Simulation summary

DFT-r2SCAN predicts that Cu substituting for Ti at the Σ5 (210)[001] symmetric tilt grain boundary in rock-salt TiN (substituting on the most open Ti site, one solute atom per 0.80 nm²) (remark: not checked against measurements) has a solute binding energy relative to a substitutional site in bulk TiN, negative if bound of -0.88 eV.